When MnTaHf in I4mm, #107 is calculated with DFT-r2SCAN, the reflectance (450 nm) is 61 %, the reflectance (550 nm) is 53 %, the reflectance (633 nm) is 56 % and the reflectance (650 nm) is 56 %.
We ran DFT-r2SCAN on Ni3As2Se2 in C2/m, #12 and found that its reflectance (450 nm) is 52 %, its reflectance (550 nm) is 60 %, its reflectance (633 nm) is 62 % and its reflectance (650 nm) is 63 %.